First-principles data

The reaction BCl2* + H* → BCl* + HCl(g) (elimination from an adsorbed fragment; the group's Cl leaves with the other site's H, and its B atom bonds to that site) at the two atoms of one dimer (Ge-BCl2 and Ge-H) on otherwise H-covered Ge(001) with a (2×1) reconstruction (2.56 nm² cell) was studied in r²SCAN+rVV10 (remark: not checked against measurements; other bonds change too), where its reaction energy (to the separated products) equals 2.33 eV, its reaction energy (to the adsorbed products, before desorption) equals 2.09 eV and its desorption energy of the gaseous product equals 0.24 eV.
Within PBE0-D3(BJ) on r²SCAN+rVV10 geometries, the reaction W-O + HCl → W-Cl + H-O of one molecule with one W-O bond in amorphous WO3 (at one 1.7 Å bond picked for a low transition state, with the attacked W bonded to 5 O, and the leaving O to 1 W) (remark: the same calculation in r2SCAN+rVV10 missed its lab check on reaction energies; a learned potential made the glass; other bonds change too; its cells are open ones, with large voids; the search is unsure in glasses with a metal; the attacked bond doesn't fully break) is found to have a reaction energy (from the free gas and the empty glass, negative if favourable) of -0.78 eV.
The reaction O-InEt2* + NH3 → O-InEt(NH2)* + C2H6 (co-reactant's ligand exchange; following O-H* + InEt3 → O-InEt2* + C2H6; the grafted In is bonded to one O and one OH of the surface) on α-cristobalite SiO2(101) at a hydroxyl coverage of 4.9 nm⁻² (one OH per silanol Si) (1.63 nm² cell) was studied in rev-vdW-DF2//r²SCAN+rVV10 (remark: not checked against measurements), where its reaction energy (from the separated reactants to the separated products) equals -0.59 eV, its reaction energy (from the separated reactants to the separated products, at the best site found) equals -0.66 eV, its reaction energy (from the separated reactants to the adsorbed products, before desorption) equals -0.82 eV and its desorption energy of the gaseous product equals 0.23 eV.
The reaction H* + H* → H2(g) (recombinative desorption) at two top atoms that face each other across a trough (In-H and As-H) on otherwise bare InAs(110) (1.57 nm² cell) was studied in rev-vdW-DF2//r²SCAN+rVV10 (remark: not checked against measurements), where its reaction energy (to the separated products) equals -0.50 eV, its reaction energy (to the adsorbed products, before desorption) equals -0.56 eV and its desorption energy of the gaseous product equals 0.06 eV.
the reaction Ni(CO)* → Ni* + CO* on Ni/Si-terminated NiSi(010) (axes b < a < c) was studied in optB88-vdW//rev-vdW-DF2 (remark: this method puts whole depositions too far uphill), where its reaction energy (each species adsorbed separately) equals 0.45 eV.
scission of Al(CH3O)(CH3)2* into Al(CH3)2* and CH3O* on Al-terminated ZrAl3 (110) in the D0₂₃ (ZrAl3-type) structure was studied in RPBE//rev-vdW-DF2 (remark: this method puts whole depositions too far uphill), where its reaction energy (each species adsorbed separately) equals 0.09 eV.
the reaction MoBr4* + SiCl3* → MoBr3* + SiBrCl3* on Si-terminated Mo5Si3(110) was studied in rev-vdW-DF2 (remark: this method puts whole depositions too far uphill), where its reaction energy (each species adsorbed separately) equals -0.40 eV.
Within r²SCAN+rVV10//rev-vdW-DF2, the reaction Al(CH3CH(CH2)CH3)I2* → Al(CH3CH(CH2)CH3)I* + I* on Al/Cu-terminated θ-CuAl2(101) (remark: this method puts whole depositions too far uphill) is found to have a reaction energy (each species adsorbed separately) of -0.09 eV.
the reaction HBr* → Br* + H* on Sc/Si-terminated ScSi(010) (axes c < a < b) was studied in optB88-vdW//rev-vdW-DF2 (remark: not checked against measurements), where its reaction energy (each species adsorbed separately) equals -2.70 eV.
Within RPBE//rev-vdW-DF2, Ni(C2H5)Cl* + H* → NiCl* + C2H6* on Al-terminated NiAl(100) (remark: this method puts whole depositions too far uphill) is found to have a reaction energy (each species adsorbed separately) of 0.01 eV.
The reaction Y-O + H2 → Y-H + H-O of one molecule with one Y-O bond in Y2O3 (amorphous) (at one 2.49 Å bond picked as typical, with the attacked Y bonded to 5 O, and the leaving O to 4 Y at angles of 102°, 114° and 115° to the bond) was studied in rev-vdW-DF2 on r²SCAN+rVV10 geometries (remark: the same calculation in r2SCAN+rVV10 missed its lab check on reaction energies; a learned potential made the glass; other bonds change too; the search is unsure in glasses with a metal; the molecule falls apart with no barrier), where its reaction energy (from the free gas and the empty glass, negative if favourable) equals 0.92 eV.
The reaction Si-O + HBr → Si-Br + H-O of one molecule with one Si-O bond in Si4O5N2 (amorphous) (at one 1.62 Å bond picked for a low transition state, with the attacked Si bonded to 2 O and 2 N, and the leaving O to 2 Si at an angle of 132° to the bond) was studied in r²SCAN on r²SCAN+rVV10 geometries (remark: the same calculation in r2SCAN+rVV10 missed its lab check on reaction energies; a learned potential made the glass; the attacked bond doesn't fully break), where its reaction energy (from the free gas and the empty glass, negative if favourable) equals 0.52 eV.
the CHCHCCHCH2CHC* + O* → CCHCH2CHCCHC* + OH* step on the (111) surface of Pt was studied in rev-vdW-DF2 (remark: not checked against measurements), where its reaction energy (each species adsorbed separately) equals 0.25 eV.
Within optB88-vdW//rev-vdW-DF2, CH2OH(ads) → CHOH(ads) + H(ads) on the Ir(100) surface (remark: not checked against measurements) is found to have a reaction energy (each species adsorbed separately) of -0.49 eV.
Within r²SCAN on r²SCAN+rVV10 geometries, the reaction As-Se + NH3 → As-NH2 + H-Se of one molecule with one As-Se bond in As2Se3 (amorphous) (mean over 3 typical bonds) (remark: the same calculation in r2SCAN+rVV10 missed its lab check on reaction energies; a learned potential made the glass; at some sites the attacked bond doesn't fully break) is found to have a reaction energy (from the free gas and the empty glass, negative if favourable) of 1.42 eV.
the elementary step Al(CH3)2Cl2* → Al(CH3)2Cl* + Cl* at the Al/Ru-terminated (110) surface of RuAl was studied in r²SCAN+rVV10//rev-vdW-DF2 (remark: this method puts whole depositions too far uphill; a bond is so stretched that an adsorbate may be little more than its pieces; the slab's lower magnetic state isn't used), where its reaction energy (each species adsorbed separately) equals -0.40 eV.